Calculations on the reaction MoOCl3* + H2 → MoHOCl2* + HCl on Cu2O(100) with 5.6 bridging OH per nm² (a model of copper's native oxide), carrying the product of O-H* + MoOCl4 → O-MoOCl3* + HCl (1.43 nm² cell) with r2SCAN+rVV10 (remark: the precursor's own reaction is doubtful) yield a d_TS(H–Cl) of the bond formed in the reaction of 1.44 Å, a d_TS(Mo–H) of the bond formed in the reaction of 1.79 Å, an interatomic H–H distance at the TS for a bond that breaks of 1.15 Å, a Mo–Cl separation at the saddle point for the bond that breaks of 3.36 Å, a lower bound on the magnitude of the imaginary vibrational frequency at the transition state of 47 cm-1 and a zero-point energy correction to the transition-state energy relative to the separated reactants of 0.08 eV.

With r2SCAN+rVV10, we obtain for the reaction Ge-H* + SiH3Cl → Ge-SiH3* + HCl on Si0.5Ge0.5(100)-(2×1):H (1 H per dimer atom) (in-plane cell area 1.22 nm²) (remark: one random arrangement of the alloy) a d_TS(H–Cl) of the bond formed in the reaction of 2.02 Å, a d_TS(Si–Ge) of the bond formed in the reaction of 2.73 Å, a Ge–H separation at the saddle point for the bond that breaks of 1.80 Å, a Si–Cl separation at the saddle point for the bond that breaks of 3.11 Å and a lower bound on the magnitude of the imaginary vibrational frequency at the transition state of 306 cm-1.

With r2SCAN+rVV10, we obtain for the reaction WCl4* + H2 → WHCl3* + HCl on methyl-modified amorphous SiO2 (SiOCH surrogate, 2.8 Si-CH3 and 1.4 OH groups/nm²) with O-H* converted to O-WCl4* by WCl5 through HCl elimination (in-plane cell area 1.45 nm²) (remark: one patch of a glass that a learned potential made; the reference surface relaxed to a lower form; the slab may have a lower form) a d_TS(H–Cl) of the bond formed in the reaction of 1.43 Å, a d_TS(W–H) of the bond formed in the reaction of 1.77 Å, an interatomic H–H distance at the TS for a bond that breaks of 1.14 Å, a W–Cl separation at the saddle point for the bond that breaks of 2.80 Å, a lower bound on the magnitude of the imaginary vibrational frequency at the transition state of 98 cm-1 and a zero-point energy correction to the transition-state energy relative to the separated reactants of 0.11 eV.